Calculated properties

Co2FeAl [Fm-3m], Ru substituting for Fe, 1 in 8 | PET-OMat-S (machine-learned potential) | substitution energy E_sub 1.05 eV
ReFeP, (010) film, about 8 Å thick | PBEsol+DMFT | largest persistent d-electron local moment in the paramagnet 1.222 μ_B | largest instantaneous d-shell moment m_inst 2.039 μ_B | quasiparticle mass enhancement factor m*/mb 1.910
CdHg2Te3 [Pm], Bi substituting for Cd (site 1 of 2), 1 in 4 | r²SCAN | cell parameter a 8.116 angstrom | lattice constant b 4.708 angstrom | c-axis length 11.51 angstrom | ⟨dNN⟩ (dopant site, 4-fold coordination) 3.047 angstrom | relative variation of the volume per atom 3.435 %
MoCo3Al2 [P4/mmm], (110) surface, 7.7 Å film | r2SCAN-L | electron work function 4.68 eV